Q: What does MS0 give for Sn_Rh in rhombohedral potassium rhodium telluride (KRhTe2) [R3m, No. 160] (1 out of 7) (remark: doubtful: it includes the strain energy of another functional's geometry)?
A: The substitution energy is 1.21 eV.

Q: What does LDA give for the (001) facet of tetragonal intermetallic CrNi4 [I4/m, No. 87] (6.9 Å slab) (remark: doubtful: it includes the strain energy of another functional's geometry)?
A: The surface energy per unit area is 3.40 J m-2.